Heusler Co2FeSn
functional: DFT-r2SCAN
calculated density: 9.168 g/cm³
mean nearest-neighbour (NN) spacing: 2.581 Å
unit cell dimension a: 5.961 Å
average of the 8 shortest interatomic distances from the Sn site: 2.581 Å

TaAuCuZn [F-43m]
functional: DFT-r2SCAN
calculated density: 13.78 g/cm³
mean nearest-neighbour (NN) spacing: 2.707 Å
unit cell dimension a: 6.252 Å
average of the 8 shortest interatomic distances from the Ta site: 2.707 Å

CaMgAu2Ga [I-4m2]
functional: DFT-r2SCAN
calculated density: 8.312 g/cm³
mean nearest-neighbour (NN) spacing: 2.786 Å
unit cell dimension a: 4.168 Å
cell parameter along the c axis: 12.14 Å
average of the 8 shortest interatomic distances from the Ga site: 2.809 Å

SrSc2TiO6 [P-3m1]
functional: DFT-PBEsol
calculated density: 4.174 g/cm³
mean nearest-neighbour (NN) spacing: 2.052 Å
unit cell dimension a: 3.548 Å
cell parameter along the c axis: 11.73 Å
average of the 8 shortest interatomic distances from the Ti site: 2.127 Å

rocksalt zinc monoxide, under uniaxial strain of +0.5% in the [001] direction
functional: DFT-HSE06
calculated density: 6.912 g/cm³
mean nearest-neighbour (NN) spacing: 2.133 Å
shortest Zn nearest-neighbour distance: 2.133 Å
longest Zn–neighbour distance in the first coordination sphere: 2.148 Å
⟨ε_⊥⟩: -0.185 %
lab value: unstrained ZnO (rock salt, Fm-3m): density = 6.91 g/cm³

EuCoGe3 [I4mm]
functional: DFT-PBEsol
calculated density: 8.098 g/cm³
mean nearest-neighbour (NN) spacing: 2.436 Å
unit cell dimension a: 4.242 Å
cell parameter along the c axis: 9.771 Å
average of the 5 shortest interatomic distances from the Co site: 2.296 Å
lab value: a = 4.345, c = 9.953 Å (BaNiSn3 type)

RhCuAl6 [Fm-3m]
functional: DFT-r2SCAN
calculated density: 4.707 g/cm³
mean nearest-neighbour (NN) spacing: 2.736 Å
unit cell dimension a: 7.738 Å
average of the 12 shortest interatomic distances from the Rh site: 2.736 Å

Rh7Al [Fm-3m]
functional: DFT-r2SCAN
calculated density: 11.36 g/cm³
mean nearest-neighbour (NN) spacing: 2.683 Å
unit cell dimension a: 7.588 Å
average of the 12 shortest interatomic distances from the Rh site: 2.683 Å